{"compound": "F in place of one Si atom 1.9 Å below the Si-terminated PtSi(011) surface", "system": "axes b < a < c", "method": "RPBE on rescaled rev-vdW-DF2 geometries", "remark": "the same calculation in rev-vdW-DF2 missed its lab check on pure metals; metastable, as a structure with a displaced host atom lies over 1 eV lower", "substitution energy of F for Si (F referenced to gas-phase HF minus ½ H2, Si to solid Si) [eV]": 3.16, "energy of the impurity at this site relative to the same kind of site 5.1 Å deep (negative means more stable here) [eV]": 0.58}
{"compound": "substitutional Pt at a site 1.8 Å below the Rh(100) surface", "method": "RPBE on rescaled rev-vdW-DF2 geometries", "remark": "the same calculation in rev-vdW-DF2 missed its lab check on pure metals", "Pt_Rh defect formation energy with chemical potentials from solid Pt and solid Rh [eV]": 0.00, "energy of the impurity at this site relative to the same kind of site 3.7 Å deep (negative means more stable here) [eV]": 0.07}
{"compound": "Ru/Si-terminated CsCl-type RuSi(110) with one Ru atom replaced by In at a depth of 0.2 Å", "system": "In relaxes off the site", "method": "BEEF-vdW on rescaled rev-vdW-DF2 geometries", "remark": "the same calculation in rev-vdW-DF2 missed its lab check on pure metals", "In-on-Ru defect formation energy E_f (chemical potentials: gas-phase InH3 − 3/2 H2 for In, elemental solid for Ru) [eV]": -0.80, "energy of the impurity at this site relative to the same kind of site 4.2 Å deep (negative means more stable here) [eV]": -3.30}
{"compound": "substitutional Sb at a site 4.4 Å below the Mo(110) surface", "method": "r²SCAN+rVV10 on rescaled rev-vdW-DF2 geometries", "remark": "the same calculation in rev-vdW-DF2 missed its lab check on pure metals", "Sb-on-Mo defect formation energy E_f (chemical potentials: gas-phase SbH3 − 3/2 H2 for Sb, elemental solid for Mo) [eV]": -0.69}
{"compound": "substitutional Ir on one Si site 4.5 Å below the Si-terminated CoSi2(111) surface", "method": "RPBE on rescaled rev-vdW-DF2 geometries", "remark": "the same calculation in rev-vdW-DF2 missed its lab check on pure metals; the thin clean slab is slightly more stable with its upper planes slid", "Ir_Si defect formation energy with chemical potentials from solid Ir and solid Si [eV]": 0.25, "energy of the impurity at this site relative to the same kind of site 6.1 Å deep (negative means more stable here) [eV]": -0.03}
{"compound": "substitutional Ge at a top-layer Al site of the Al-terminated RuAl(100) surface", "method": "rev-vdW-DF2", "remark": "this method missed its lab check on pure metals", "Ge_Al defect formation energy with chemical potentials from solid Ge and solid Al [eV]": 0.56, "energy of the impurity at this site relative to the same kind of site 5.8 Å deep (negative means more stable here) [eV]": 0.05}
{"compound": "substitutional In at a site 2.2 Å below the Ir(111) surface", "method": "RPBE on rescaled rev-vdW-DF2 geometries", "remark": "the same calculation in rev-vdW-DF2 missed its lab check on pure metals", "In-on-Ir defect formation energy E_f (chemical potentials: gas-phase InH3 − 3/2 H2 for In, elemental solid for Ir) [eV]": -1.11, "energy of the impurity at this site relative to the same kind of site 4.4 Å deep (negative means more stable here) [eV]": -0.29}
{"compound": "Ni(100) (FM state) with Ge on one Ni site 1.7 Å deep", "method": "RPBE on rescaled rev-vdW-DF2 geometries", "remark": "the same calculation in rev-vdW-DF2 missed its lab check on pure metals", "substitution energy ΔE_sub (Ge source: solid Ge, Ni sink: bulk ferromagnetic Ni) [eV]": -0.70, "energy of the impurity at this site relative to the same kind of site 5.2 Å deep (negative means more stable here) [eV]": 0.09}
{"compound": "Al/Co-terminated CoAl(110) with one Al atom 4.1 Å below the surface replaced by Si", "method": "BEEF-vdW on rescaled rev-vdW-DF2 geometries", "remark": "the same calculation in rev-vdW-DF2 missed its lab check on pure metals", "Si_Al defect formation energy with chemical potentials from solid Si and solid Al [eV]": -0.02}
{"compound": "As in place of one Si atom 5.1 Å below the Si-terminated C49-TiSi2(021) surface", "system": "axes a < c < b", "method": "RPBE on rescaled rev-vdW-DF2 geometries", "remark": "the same calculation in rev-vdW-DF2 missed its lab check on pure metals; the real surface would probably be partly covered by its own adatoms", "As-on-Si defect formation energy E_f (chemical potentials: gas-phase AsH3 − 3/2 H2 for As, elemental solid for Si) [eV]": -0.01}
{"compound": "substitutional S on one Si site 4.1 Å below the Si-terminated NbSi2(10-12) surface", "method": "RPBE on rescaled rev-vdW-DF2 geometries", "remark": "the same calculation in rev-vdW-DF2 missed its lab check on pure metals", "S_Si defect formation energy with chemical potentials from gas-phase H2S minus H2 for S and the elemental solid for Si [eV]": 0.93}
{"compound": "N_Ti defect 3.8 Å beneath the Si/Ti-terminated (0001) surface of Ti5Si3", "system": "N relaxes off the site", "method": "r²SCAN+rVV10 on rescaled rev-vdW-DF2 geometries", "remark": "the same calculation in rev-vdW-DF2 missed its lab check on pure metals; the slab may have a lower magnetic state", "N-on-Ti defect formation energy E_f (chemical potentials: gas-phase NH3 − 3/2 H2 for N, elemental solid for Ti) [eV]": 3.64}